Simulation summary

r2SCAN meta-GGA run on IrFe8 (space group No. 148) finished: volumetric mass density = 9.71 g/cm³, decomposition energy (negative if stable) = 2 meV per atom, E_coh = 5.02 eV atom⁻¹, DOS at EF = 0.64 per eV per atom
r2SCAN meta-GGA run on Pt8Ru (space group No. 139) finished: shear elastic modulus = 82 GPa, Young's modulus = 221 GPa
HSE06 hybrid DFT run on ThTlF5 (space group No. 14) finished: calculated energy gap = 5.75 eV
DD-RSH-CAM run on ScAlB2O6 (space group No. 148) finished: calculated energy gap = 8.70 eV
r2SCAN meta-GGA run on HgPd3Hf2 (space group No. 99) finished: bulk modulus B = 160 GPa
r2SCAN meta-GGA run on lutetium tellurate (space group No. 136) finished: magnetic moment = 0.00 μB per atom
linear response in r2SCAN run on Zn3Rh4La2 (space group No. 64) finished: electron-phonon coupling constant λ = 0.408
r2SCAN+U run on La3Mo2O10 (space group P1) finished: calculated smallest valence-to-conduction band separation at the same k-point = 1.29 eV
r2SCAN+rVV10 run on Sn2Rb2S3 (space group No. 199) finished: cell volume per atom = 35.1 Å³/atom
r2SCAN meta-GGA run on CrB-type AlZr finished: volumetric mass density = 5.00 g/cm³, decomposition energy (negative if stable) = 22 meV per atom, E_coh = 5.16 eV atom⁻¹, DOS at EF = 0.58 per eV per atom; vs experiment: density = 5.022 g/cm³ (X-ray density)
r2SCAN meta-GGA run on 4H-Ag (space group P63/mmc), (20-23) surface finished: WF = 4.28 eV; vs experiment: Ag (Fm-3m): work function = 4.3 eV (approximate)
r2SCAN+rVV10 run on Pt2Sc3 (space group No. 127) finished: degree of current spin polarization (negative when minority-spin dominated) = 0.00 %, rms electron velocity at the Fermi level = 3.18 10⁵ m/s, minimum plasma energy ħω_p over all directions = 2.48 eV, ρ × λ = 20.9 10⁻¹⁶ Ω m², best-axis ρλ product = 14.5 10⁻¹⁶ Ω m², (ρλ)_max (worst axis) = 26.7 10⁻¹⁶ Ω m²
r2SCAN meta-GGA run on Ag2BaF4 (space group No. 88) finished: shear elastic modulus = 9 GPa, Young's modulus = 26 GPa
r2SCAN meta-GGA run on GaNd3Te2 (space group No. 12), temperature: 300 (remark: without scattering by electrons; metallic, and in good metals electrons carry most of the heat; the lattice part leaves out scattering by electrons, so may be too high) finished: largest principal value of the r2SCAN BTE lattice thermal conductivity tensor at room temperature = 10.90 W/(m·K), Tr(κL)/3 of the isotopically pure material at room temperature (BTE, r2SCAN functional) = 10.47 W/(m·K), lattice thermal conductivity κa at room temperature from r2SCAN BTE calculations = 10.83 W/(m·K), r2SCAN lattice thermal conductivity κL in the b direction at room temperature from the phonon Boltzmann equation = 9.26 W/(m·K), κL,c(300 K) from DFT (r2SCAN) + phonon BTE = 10.23 W/(m·K)
HSE06 hybrid DFT run on ZnAg2SiS4 (space group No. 82) finished: min[E_CB2(k) − E_CB1(k)] for k near the CBM (HSE06, up to 5 eV) = 0.79 eV
phonons alone in r2SCAN, at 300 K run on PtDySi (space group No. 62) finished: electron MFP at room temperature from r²SCAN = 5.8 nm